At the r²SCAN level, Y2Sc4Ni3C3 in C2/c shows an occupied C 2p band center relative to the Fermi level of -1.96 eV.
According to r²SCAN, ScCo3As2 in C2/m has a net spin moment of 0.04 μ_B/atom.
At the r²SCAN level, K3SnF7 in Cm shows an average QTAIM atomic volume of K of 19.9 Å³, an average QTAIM atomic volume of Sn of 9.1 Å³ and an average QTAIM atomic volume of F of 16.2 Å³.
At the r²SCAN+rVV10 level, Rb4I2BrCl in P2/m shows an electron DOS mass m_de of 0.37 m₀, a 300 K effective density of conduction-band states N_C of 5.8e+18 cm^-3, a CB1–CB2 separation of 0.82 eV, a hole effective mass m_h* of 3.8 m₀, a hole DOS mass m_dh of 5.2 m₀ and a N_v at 300 K of 3e+20 cm^-3.
According to r²SCAN, Y6IrSn2 in P-62m has an Y 4d PDOS per atom integrated over occupied states of 2.0, an occupied Y 4d band center relative to the Fermi level of -1.71 eV, an Ir 5d PDOS per atom integrated over occupied states of 8.0, an occupied Ir 5d band center relative to the Fermi level of -2.67 eV, a Sn 5s PDOS per atom integrated over occupied states of 1.4 and an occupied Sn 5s band center relative to the Fermi level of -7.45 eV.
According to r²SCAN, Ni3Ga4 in Ia-3d has an average QTAIM atomic volume of Ni of 12.4 Å³ and an average QTAIM atomic volume of Ga of 13.5 Å³.
According to r²SCAN, HfZr2TaN in P4/mmm has an imaginary dielectric function ε_2 (interband only) at 3 eV of 15 and an imaginary dielectric function ε_2 (interband only) at 5 eV of 7.3.
At the r²SCAN+rVV10 level, Cs2KLuSb2 in Ibam shows an electron mass parallel to the c-axis of 0.71 m₀, a conduction-band effective mass along a of 0.98 m₀ and an electron effective mass along b of 0.99 m₀.
According to r²SCAN, CuMoO4-III in P-1 has a minimum molybdenum–oxygen bond distance d_min of 1.76 Å and a minimum copper–oxygen bond distance d_min of 1.93 Å.
At the r²SCAN level, NaEuMnH6 in F-43m shows a theoretical bandgap energy of 0.10 eV.
According to r²SCAN+U, SrNiF6 in R-3 has an electron DOS mass m_de of 12 m₀, a 300 K effective density of conduction-band states N_C of 1.1e+21 cm^-3, a CB1–CB2 separation of 0.06 eV, a hole effective mass m_h* of 7.1 m₀, a hole DOS mass m_dh of 18 m₀ and a N_v at 300 K of 2e+21 cm^-3.
According to r²SCAN, Sr2PdSi3 in Fmmm has a nearest-neighbour Si–Si distance of 2.38 Å, a minimum palladium–silicon bond distance d_min of 2.41 Å and a minimum strontium–palladium bond distance d_min of 3.32 Å.